Simulation summary

## monoclinic S2Se2SnZn2 (C2)
GW (G0W0@HSE06) results
calculated VBM–CBM gap: 2.89 eV

## rhombohedral CrF6Mg (R-3)
vdW-DF-cx results
magnetic moment: 0.25 μ_B/atom

## Li5AgCu4 (Cmmm), -2.25% uniaxial strain along [100]
r2SCAN+rVV10 results
calculated VBM–CBM gap: 0.00 eV

## cubic BaKO6Ta2 (Fm-3m)
HSE06 hybrid DFT results
ΔE_f: -2.86 eV/atom

## GaAl3BAs5 (R3m), -0.75% biaxial strain in the (0001) plane
r2SCAN meta-GGA results
atomic volume: 20.9 Å^3/atom

## orthorhombic GaInO3 (Cmc21), -0.75% uniaxial strain along [100]
r2SCAN+D3(BJ) results
longest Ga bond length in the first coordination shell: 1.970 Å
average strain perpendicular to the loading direction: 0.373 %

## tetragonal BiO2Y2 (I4/mmm), +3% uniaxial strain along [100]
HISS results
remark: doubtful
E(ε) − E(0): 5.120 meV per atom

## tetragonal AuIn3Ti4 (P4/mmm)
SevenNet-l3i5 (machine-learned potential) results
remark: without LO-TO splitting
maximum zone-center phonon frequency (no LO-TO splitting): 221 cm⁻¹

## trigonal Ba2LaS3 (P-3m1)
r2SCAN meta-GGA results
ΔE_f: -2.42 eV/atom

## WRuCo2 (P4/mmm)
HSE06 hybrid DFT results
C13: 208.2 GPa
C33: 518.7 GPa
C44: 234.9 GPa
ν_VRH: 0.255
longitudinal wave speed c_L in a polycrystal: 6.471 km s⁻¹
aggregate shear-wave velocity V_S: 3.712 km s⁻¹

## MgYAuGa (F-43m)
r2SCAN meta-GGA results
atomic volume: 20.4 Å^3/atom

## orthorhombic Pt2Ta (Cmcm)
HSE06 hybrid DFT results
ΔE_f: -0.94 eV/atom